bare (010) surface of NiSi (space group Pnma, b < a and b < c), surface Ni atom (bonded to H and 5 Si, and to Si of the adsorbate; 0.2 Å above the adsorbate-free surface's top heavy atom) beside intact adsorbed SiH3(NEt2), surface coverage 0.89 nm⁻² | RPBE ΔSCF on r2SCAN+rVV10 geometries (remark: its lab check passed, but had no case like this; the thin slab distorts; the surface is metastable, as it has a lower form) | ΔBE(Ni 2p3/2) vs. the substrate peak -0.42 eV
the reaction cyclo[C(CH3)(SiH2)CHCHCHCH]* → cyclo[C(CH3)(SiH)CHCHCHCH]* + H* on Si-terminated ZrSi2(021) (axes c < a < b) | RPBE//rev-vdW-DF2 (remark: the barrier may be too low, as DFT didn't follow the whole path) | reaction barrier measured from the adsorbed reactant 0.17 eV